Simulation summary

Crystal	Space group	Case	experiment	Functional	Conduction band minimum below the vacuum level [eV]
Ga2AlP2Sb	P3m1	(11-20) surface, 6.0 Å film	-	DFT (PBEsol)	4.95
(010)-oriented NbO5Ta surface	P21/m	9.6 Å film	-	DFT (PBEsol)	4.09
(110)-oriented BiCoTi surface	F-43m	4.2 Å film	-	DFT-LDA	4.32
(110)-oriented chalcopyrite CGSe surface	-	5.9 Å film	CuGaSe2 (I-42d): electron affinity = 4 eV	PW91	4.62
PtSSe	P21/m	two-dimensional crystal, 2 layers	-	PBE+D3(BJ)	4.67
InSb (indium monoantimonide)	-	(110) slab, about 12 Å thick	-	r2SCAN meta-GGA	3.89
HfZrO4	P21/m	(010) surface, 7.1 Å film	-	HSE06@PBE	1.62
GaS (gallium monosulfide)	-	two-dimensional crystal	-	DFT (PBEsol)	3.80
(001)-oriented AlGaInN3 surface	P21	4.9 Å film	-	HSE06@PBE	4.26
(0001)-oriented hexagonal lanthanum sesquioxide surface	-	18.1 Å film	La2O3 (P-3m1): electron affinity = 1.9 eV	DFT (PBEsol)	1.61
BaSr4O5	Immm	(010) surface, 7.8 Å film	-	DFT (PBE)	1.11
(110)-oriented GeTe4Zr surface	Cmc21	7.7 Å film	-	PBE0@PBE	3.74